First-principles data

wurtzite GaN with Mg on 16.7% of the cation sites and Ta on 8.33% of the cation sites, stress-free, one quasi-random Ga36Mg8Ta4N48 cell
functional: HSE
remark: not checked against measurements
lattice constant a: 3.240 Å
lattice constant c: 5.209 Å

magnesium- and germanium-codoped wurtzite AlN, with 25% and 25% of cation sites occupied, respectively, no applied stress, one SQS realization with cell contents Al$_{24}$Mg$_{12}$Ge$_{12}$N$_{48}$
functional: HSE
remark: not checked against measurements
lattice constant a: 3.172 Å
lattice constant c: 5.074 Å